* GaN, defect pair of a Fe atom occupying a Ga lattice site and an O atom occupying a N lattice site (Fe_Ga–O_N), charge +1, spin 5/2, about Cs symmetry, nucleus: Ga with 4 N at 1.94 to 1.95 Å, 3.2 Å from the atom with the most spin, mean of 2 alike: PBEsol on HSE06 geometries e²qQ/h for ⁶⁹Ga -4.36 MHz, site spin magnetisation (Voronoi-cell integration) 0.016 electrons
* beta-Ga₂O₃ (space group C2/m, No. 12), defect pair of a Cl atom occupying an O lattice site and a N atom occupying an O lattice site (Cl_O–N_O), charge +1, spin 1/2, on the O site with 3 Ga at a mean 1.91 Å and the O site with 3 Ga at a mean 1.87 Å, about C1 symmetry, nucleus: Ga with 1 N at 1.93 Å, 4 O at 1.93 to 2.12 Å and 1 Cl at 2.41 Å, 1.93 Å from the atom with the most spin: PBEsol on HSE06 geometries e²qQ/h for ⁶⁹Ga -29.3 MHz, site spin magnetisation (Voronoi-cell integration) -0.003 electrons